thorium molybdenum silicide (ThMoSi2) (Cmcm) by r²SCAN => magnetic moment 0.00 μB per atom
Ni8PdS8 (Fm-3m) by r²SCAN => bulk modulus 103 GPa
RbKSiO3 (Ama2) by r²SCAN => bulk modulus 51 GPa
lead titanium oxide (PbTiO4) (I41md) by r2SCANh => volume 12.0 Å³ per atom
WFe14Al intermetallic (P4/mmm) by r²SCAN => density 8.57 g/cm³, energy above competing phases 37 meV/atom, cohesive energy 4.82 eV/atom, states at Fermi level 0.51 per eV per atom
strontium copper silicide (Sr2CuSi) (R3m) by r²SCAN => shear modulus 12 GPa, Young's modulus 32 GPa
nickel manganese fluoride (NiMnF6) (R-3) by HSE06 => magnetic moment 0.62 μB per atom; vs observed: saturation moment per atom 0.569 μB (LiSbF6 type, 4.2 K, magnetization vs 1/H)
CaRhBi2 intermetallic (P4/nmm), (001)-oriented surface by r²SCAN => work function 4.29 eV
alpha-V3S by r²SCAN => bulk modulus 213 GPa
enargite (Cu3AsS4) by HSE06 => calculated band gap 0.94 eV; vs observed: band gap 1.28 eV (enargite)
rubidium magnesium sulfide (Rb2Mg2S3) (C2/m), (001)-oriented surface by r²SCAN => surface energy 0.21 J/m²
half-Heusler NbRuSb by r²SCAN => relative energy of the PbFCl-type form 306 meV per atom